NH₂/OH/NH-terminated a-Si₂N₂O (1.7, 3.4 and 3.4 groups/nm², respectively), etch step (*O)Si(OH)3 + H2O(g) + H2O(g) → *OH + H2O(g) + Si(OH)4(g) (H2O breaking the last Si-O back bond, with a second H2O as the proton's relay; once the site has reacted with 2 H2O), reaction site: Si, initial bonds to O: 1.62, 1.63, 1.63 and 1.68 Å, bond broken: 1.68 Å, cell area: 1.18 nm² by r²SCAN+rVV10 (remark: its edge-sharing tetrahedra may be unusually reactive; one patch of a glass that a learned potential made; one site of one small amorphous model; the surface is metastable, as it has a lower form) => length of the new O-H bond in the product 0.97 Å
α-cristobalite SiO2(101) with 4.9 single silanols per nm², etch step H(g) → H (on its neighbour O), with none of the surface's bonds parted, though O-Si is stretched to 2.3 Å (the first reaction of H• near the Si-O back bond of (*O)2(*S)SiF; S in place of one of the site's O neighbours), 1.63 nm² cell by r²SCAN+rVV10 => length of the new O-H bond in the product 0.97 Å